Computed values

Calculations on a substitutional Mn impurity at the Co site (next to 9 Co, 1 Fe and 2 Ni) in Co₇FeNi₂ (P1̄, triclinic) (site fraction 1/21) with SevenNet-l3i5 (machine-learned potential) yield an energy of substitution of 0.17 eV. With PET-MAD-S 1.6+D3(BJ) (machine-learned potential), we obtain for a substitutional In impurity at the Pb site in O₆PbRa₂Te (Fm3̄m, cubic) (site fraction 1/4) an energy of substitution of 0.01 eV. Calculations on a substitutional P impurity at the Se site in a sheet of ordered MoSSe₀.₅Te₀.₅ (site fraction 1/6) with r2SCAN+rVV10 yield a net μ_spin per cell of 1 Bohr magnetons and a max. atomic spin moment ms of 0.231 Bohr magnetons. Calculations on CaSnZn(001) surface (Pnma, orthorhombic) (film thickness 15.9 Å) with r²SCAN yield a γ_surf of 0.90 J/m². With r2SCAN+SOC, we obtain for the (010) surface of Hg2Zn3S5 (Imm2) (9.9 Å film) (remark: doubtful: it includes the strain energy of another functional's geometry) a γ_surf of 0.30 J/m². With r2SCAN+D3(BJ), we obtain for BaSbSe2F (P21/c) a ΔHf of -1.94 eV atom⁻¹. With r²SCAN, we obtain for a substitutional Sb impurity at the Te site (site 3 of 4) in Cd₃Mg₃S₂Te₄ (P1, triclinic) (site fraction 1/12) an a of 4.372 Å, a b lattice parameter of 8.911 Å, a lattice parameter c of 9.872 Å, a mean dopant–neighbour distance over the 4 closest atoms of 2.773 Å and a ΔV/V (per-atom volumes) of -0.077 %. Calculations on Al₂Pd₅Y(100) surface (I4/mmm, tetragonal) (film thickness 6.1 Å) with HSE yield a calculated bandgap of 0.00 eV. Calculations on As₃BiPd₄(010) surface (Imm2, orthorhombic) (film thickness 18.0 Å) with TM (remark: doubtful: it includes the strain energy of another functional's geometry) yield a γ_surf of 1.29 J/m². Calculations on CrMnO₆Y₂(010) surface (P2₁/c, monoclinic) (film thickness 11.3 Å) with GGA-PBEsol (remark: not the ground state) yield a conduction band minimum below the vacuum level of 3.83 eV. With HSE, we obtain for VCr5Pd2 (P-4m2) a mean atomic volume of 12.5 A^3/atom. Calculations on CuSiY (Pmmm, orthorhombic) with GGA-PBEsol yield a DOS near EF (about ±0.4 eV) of 0.485 states/eV per atom. With DFT-LDA, we obtain for the neutral S vacancy (site 4 of 7) in Cd₅S₇Zn₂ (Cm, monoclinic) (28-atom cell, μi = μi(pure element)) (remark: doubtful: it includes the strain energy of another functional's geometry) an E_form of 3.02 eV. With r²SCAN, we obtain for the neutral Si vacancy (site 4 of 7) in ordered Ge₀.₁₈₇₅Si₀.₈₁₂₅ (C2, monoclinic) (48-atom supercell) a calculated E_LUMO − E_HOMO of 0.000 eV. Calculations on the (100) surface of SrMg2PtIn (I4mm) (10.9 Å film) with HSE yield a workfunction of 3.20 eV. Calculations on the (11-20) surface of PdNi (P3m1) (5.3 Å film) with HSE (remark: doubtful: it includes the strain energy of another functional's geometry) yield a γ_surf of 1.48 J/m². With r²SCAN, we obtain for a substitutional In impurity at the Ge site in CaGeNi (P4/nmm, tetragonal) (site fraction 1/8) a DOS near EF (about ±0.4 eV) of 0.652 states/eV per atom. Calculations on a substitutional Sb impurity at the As site in ordered InP₀.₅As₀.₅ (P4/mmm, tetragonal) (site fraction 1/8) with BEEF-vdW (remark: doubtful: it includes the strain energy of another functional's geometry) yield an energy of substitution of 0.41 eV. Calculations on AgHfPd₂(110) surface (P4/mmm, tetragonal) (film thickness 9.6 Å) with r²SCAN yield a DOS near EF (about ±0.2 eV) of 0.402 states/eV per atom. Calculations on a substitutional Ce impurity at the La site in perovskite LaO₃Y (site fraction 1/8) with PBEsol+SOC yield a net μ_spin per cell of 0.933 Bohr magnetons, a max. atomic spin moment ms of 0.902 Bohr magnetons and a magnitude of the largest atomic orbital magnetic moment of 0.623 Bohr magnetons. Calculations on ordered Sn₀.₂₅Ge₀.₇₅P (C2/m, monoclinic) with r2SCAN+D3(BJ) yield a mean Ge–neighbor distance (4 nearest neighbors) of 2.395 Å and a mean Sn–neighbor distance (4 nearest neighbors) of 2.521 Å. Calculations on Al₂CaRh₂ (P4/nmm, tetragonal) with PET-MAD-S 1.6 (machine-learned potential) yield an elastic modulus C44 of 30.19 GPa, a polycrystalline Poisson's ratio ν (Hill average) of 0.344, a longitudinal wave velocity of the polycrystalline aggregate of 5.170 km s⁻¹, a shear sound speed (polycrystalline) of 2.520 km s⁻¹ and a Debye characteristic temperature from elastic data of 321.0 K. Calculations on a neutral Ru vacancy (site 1 of 2) in Sr2Ru3O8 (C2/m) (26-atom cell) with HSE yield a DOS near EF (about ±0.4 eV) of 0.090 states/eV per atom, a spin polarization near EF of 98.36 %, a net μ_spin per cell of 8 Bohr magnetons and a max. atomic spin moment ms of 1.869 Bohr magnetons. Calculations on the (100) surface of SrScP (P4/nmm) (22.9 Å film) with MS1 yield a DOS near EF (about ±0.2 eV) of 0.755 states/eV per atom. With WC, we obtain for La4PdZn (P4/mcc) a calculated bandgap of 0.00 eV. With r²SCAN, we obtain for the (11-20) surface of LaScSe2 (R-3m) (11.9 Å film) a calculated bandgap of 0.00 eV. Calculations on a substitutional P impurity at the S site (next to 1 Hf and 2 Zr) in ordered Hf₀.₂₅Zr₀.₇₅SSe (P3, trigonal) (site fraction 1/12) with MACE-MPA-0+D3(BJ) (machine-learned potential) yield an energy of substitution of 2.24 eV. Calculations on the neutral Se vacancy in Bi₂CaCu₂O₄Se₂ (I4/mmm, tetragonal) (33-atom cell, μi = μi(pure element)) with r2SCAN+D3(BJ) yield an E_form of 1.78 eV. Calculations on the (110) surface of Na2LiCoH6 (Fm-3m) (9.9 Å film) with HSE yield a calculated bandgap of 4.19 eV. With HSE, we obtain for Mg₂O₇V₂(110) surface (C2/m, monoclinic) (film thickness 10.1 Å) a calculated bandgap of 4.62 eV. Calculations on CrF₆Tl (R3̄, rhombohedral) with DD-PBE0 yield a calculated largest energy gap near the Fermi level of 4.219 eV, a calculated E_LUMO − E_HOMO of 4.219 eV and a max. atomic spin moment ms of 2.852 Bohr magnetons. With r²SCAN, we obtain for a neutral As vacancy (site 3 of 4) in BeAs2 (P21/c) (48-atom cell, As-rich) an E_form of 2.82 eV.